- SrSn2Sb2 (P-3m1, no. 164): GGA-PBEsol formation energy -0.32 eV/atom
- RhPtAgAl3 (P4mm, no. 99): GGA-PBEsol formation energy -0.70 eV/atom
- HfNbN2 (P-6m2, no. 187): GGA-PBEsol formation energy -1.41 eV/atom
- Cs3KI4 (Pm-3m): GGA-PBE formation energy -1.65 eV/atom
- Sc4AgRh3 (Im-3m, no. 229): PET-OMAD-S (machine-learned potential) formation energy -0.80 eV/atom
- TiMoSi (I4_1md, no. 109): GGA-PBEsol formation energy 0.14 eV/atom
- AlBNAs (R3m, no. 160): PET-OMat-S (machine-learned potential) formation energy -0.58 eV/atom
- Ti2RuAl (Fm-3m): DFT-LDA (remark: doubtful: it includes the strain energy of another functional's geometry) formation energy -0.46 eV/atom
- Zn2Pb (Fm-3m, no. 225): DFT-LDA formation energy 0.33 eV/atom
- WMoN (I4_1md, no. 109): r²SCAN formation energy -0.22 eV/atom
- Cu3Al2InO6 (C2/m, no. 12): GGA-PBEsol formation energy -1.80 eV/atom
- Ti2CN (R-3m): GGA-PBEsol formation energy -1.46 eV/atom
- NaCl-type magnesium selenide: GGA-PBEsol formation energy -1.26 eV/atom; vs experiment: formation enthalpy -272 kJ/mol (NaCl type (B1), 298 K)
- ZrTiC (R3m, no. 160): LAK (remark: doubtful: it includes the strain energy of another functional's geometry) formation energy -0.66 eV/atom
- TiMoC (P3m1, no. 156): r²SCAN formation energy -0.56 eV/atom
- Nb2BAs (P6_3/mmc, no. 194): GGA-PBE formation energy -0.72 eV/atom
- KInSe2 (I4/mcm, no. 140): GGA-PBEsol formation energy -0.88 eV/atom
- zinc-blende cadmium selenide: GGA-PBEsol formation energy -0.56 eV/atom; vs experiment: CdSe (α, P63mc): formation enthalpy -143.1 kJ/mol (298.15 K, selected value from second and third law evaluations, vapour pressure and EMF)
- MgAgSn (F-43m): DFT-LDA formation energy -0.23 eV/atom
- RuWMo2 (Fm-3m, no. 225): PET-OMAD-S (machine-learned potential) formation energy 0.17 eV/atom
- HfZrBSi (P4/mmm, no. 123): GGA-PBEsol formation energy -0.41 eV/atom
- LuScP2O8 (I-4m2, no. 119): GGA-PBE formation energy -2.87 eV/atom
- W3Ag (Pm-3m): PET-OMat-S (machine-learned potential) formation energy 0.53 eV/atom
- Ni2TlS2 (I4/mmm, no. 139): GGA-PBE formation energy -0.34 eV/atom
- δ-Al3Ni2: GGA-PBE formation energy -0.62 eV/atom; vs experiment: formation enthalpy -282.6 kJ/mol, or -0.5858 eV/atom (δ)
- Sr6SnPbO2 (Fm-3m, no. 225): r²SCAN (remark: doubtful: it includes the strain energy of another functional's geometry) formation energy -1.68 eV/atom
- LiPbF3 (Pm-3m, no. 221): PET-MAD-S 1.6 (machine-learned potential) formation energy -2.81 eV/atom
- PbAs2O6 (P-31m, no. 162): revTPSS formation energy -1.30 eV/atom
- L21 TiCu2In: PET-OMAD-S (machine-learned potential) formation energy -0.15 eV/atom
- InAlSi (F-43m, no. 216): r²SCAN (remark: doubtful: it includes the strain energy of another functional's geometry) formation energy 0.33 eV/atom
- RuCu2Al (F-43m, no. 216): GGA-PBE formation energy -0.16 eV/atom
- AlB2-type zirconium diboride: r²SCAN formation energy -1.07 eV/atom; vs experiment: formation enthalpy -76.7 kcal/mol, or -1.11 eV/atom (298 K)